{"formula": "orthorhombic TlBiO2", "sg": "Pbcm", "xc": "r²SCAN", "net magnetic moment μ [μB per atom]": 0.0}
{"formula": "HfTi5O6", "sg": "P-62m", "xc": "r²SCAN", "net magnetic moment μ [μB per atom]": 0.0}
{"formula": "rhombohedral LiSc3As2TeS", "sg": "R3m", "xc": "r²SCAN", "net magnetic moment μ [μB per atom]": 0.0}
{"formula": "monoclinic BiNbO4", "sg": "C2/c", "xc": "r²SCAN", "net magnetic moment μ [μB per atom]": 0.0}